With r²SCAN, we obtain for the (010) surface of W2NiB2 (Immm) (no spin) a work function of 5.13 eV.
With r²SCAN, we obtain for the (110) facet of Tl₂Ru₂O₇ pyrochlore a work function of 5.31 eV.
Calculations on the (010) facet of orthorhombic ZrTi₂Sb (Cmcm) with GGA-PBEsol yield a work function of 3.23 eV.
With r²SCAN, we obtain for the (112̄3) facet of rhombohedral Sr₂Pd₃In (R3̄m) a work function of 2.89 eV.